r2SCAN+rVV10 gives SiH2Cl2 on Si0.5Ge0.5(100) with Si–OH and Ge–H on every dimer, arranged on alternate sides of the row (intact molecule, surface coverage 0.82 nm^-2) (remark: one random arrangement of the alloy) a net QTAIM charge of the adsorbate of -0.01 e and an adsorption-induced vacuum level shift of 0.31 eV.
rev-vdW-DF2 gives CH3N(C)CH2C(CH)O_ads on nickel (111) a net atoms-in-molecules (AIM) charge of the adsorbate of -0.94 e, an adsorbate-induced work function change, one adsorbate per 0.85 nm² of -1.21 eV and an upper end of the adsorbate's harmonic vibrational spectrum of 3044 cm^-1.
rev-vdW-DF2 predicts that CH3N(CH)CHCN(CH3)CH3_ads on cobalt (0001) has a net atoms-in-molecules (AIM) charge of the adsorbate of -0.84 e, an adsorbate-induced work function change, one adsorbate per 0.85 nm² of -1.73 eV and an upper end of the adsorbate's harmonic vibrational spectrum of 3033 cm^-1.
rev-vdW-DF2 predicts that CF2 adsorbed on Cu(111) has a net atoms-in-molecules (AIM) charge of the adsorbate of -0.37 e, an adsorbate-induced work function change, one adsorbate per 0.9 nm² of 0.13 eV and an upper end of the adsorbate's harmonic vibrational spectrum of 1015 cm^-1.
rev-vdW-DF2 predicts that SiO adsorbed on Mo(110) precovered with 10.7 O per nm² (1.12 nm² cell) (remark: the layer has a lower arrangement that the search missed) has a net atoms-in-molecules (AIM) charge of the adsorbate of -0.58 e, a work function shift upon adsorption of 0.04 eV and an upper end of the adsorbate's harmonic vibrational spectrum of 611 cm^-1.
r2SCAN+rVV10 gives HNEtMe adsorbed on bare NiSi(010), in the setting Pnma, whose b is the shortest axis (intact molecule, surface coverage 0.89 nm^-2) (remark: the thin slab distorts; the surface is metastable, as it has a lower form) a net QTAIM charge of the adsorbate of -0.06 e and a Δφ upon adsorption of -1.14 eV.
r2SCAN+rVV10 predicts that Sb(NMe2)3 adsorbed on α-cristobalite SiO2(101) with 4.9 single silanols per nm² (intact molecule, surface coverage 0.61 nm^-2) (remark: at best metastable, as a reacted form is lower in r2SCAN+rVV10) has a net QTAIM charge of the adsorbate of 0.17 e and an adsorption-induced vacuum level shift of -0.84 eV.
rev-vdW-DF2 predicts that CH adsorbed on the TiSi2 (131) facet terminated by silicon and titanium (C54 structure, a axis shortest, c axis longest) has a net atoms-in-molecules (AIM) charge of the adsorbate of -1.83 e, an adsorbate-induced work function change, one adsorbate per 1.11 nm² of -0.11 eV and an upper end of the adsorbate's harmonic vibrational spectrum of 2982 cm^-1.
rev-vdW-DF2 gives HCOOH(ads) on O-precovered Ru(0001) with an O areal density of 11.8 × 10^14 cm⁻² (1.02 nm² surface supercell) a net atoms-in-molecules (AIM) charge of the adsorbate of 0.08 e, a work function shift upon adsorption of -0.82 eV and an upper end of the adsorbate's harmonic vibrational spectrum of 3342 cm^-1.
r2SCAN+rVV10 gives In(NMe2)3 adsorbed on hydroxylated α-Al2O3(0001), with 15.3 bridging OH per nm² (intact molecule, surface coverage 0.73 nm^-2) a net QTAIM charge of the adsorbate of 0.09 e and an adsorption-induced vacuum level shift of 0.05 eV.
rev-vdW-DF2 gives CH2NCH* on mixed Ru/Si-terminated RuSi(110) (CsCl structure) a net atoms-in-molecules (AIM) charge of the adsorbate of -0.89 e, an adsorbate-induced work function change, one adsorbate per 0.97 nm² of -0.70 eV and an upper end of the adsorbate's harmonic vibrational spectrum of 3133 cm^-1.
rev-vdW-DF2 gives O2* on CH2CHCH2-precovered Ir(111), 1.9 CH2CHCH2 nm⁻² (1.03 nm² surface supercell) a net atoms-in-molecules (AIM) charge of the adsorbate of -0.78 e, a work function shift upon adsorption of 0.25 eV and an upper end of the adsorbate's harmonic vibrational spectrum of 646 cm^-1.
rev-vdW-DF2 predicts that a cyclo[CCH2CCHCHCHCHCH] adsorbate on PtSi(011) with Si termination (axes b < a < c) has a net atoms-in-molecules (AIM) charge of the adsorbate of -1.19 e, an adsorbate-induced work function change, one adsorbate per 1.58 nm² of -0.64 eV and an upper end of the adsorbate's harmonic vibrational spectrum of 3059 cm^-1.
r2SCAN+rVV10 predicts that SiH2(NMe2)2 adsorbed on Si(100)-(2×1), with one OH and one H on each dimer, and every OH on the same side of the row (intact molecule, surface coverage 0.85 nm^-2) has a net QTAIM charge of the adsorbate of 0.09 e and an adsorption-induced vacuum level shift of -0.50 eV.
r2SCAN+rVV10 gives PH3 adsorbed on a free monolayer of MoS2, with one top S in 16 missing (coverage 0.72 per nm², intact) a net QTAIM charge of the adsorbate of 0.00 e and an adsorption-induced vacuum level shift of -0.12 eV.
rev-vdW-DF2 gives AlCpI adsorbed on Al-terminated θ-CuAl2(001) a net atoms-in-molecules (AIM) charge of the adsorbate of -0.59 e, an adsorbate-induced work function change, one adsorbate per 1.46 nm² of -0.15 eV and an upper end of the adsorbate's harmonic vibrational spectrum of 3155 cm^-1.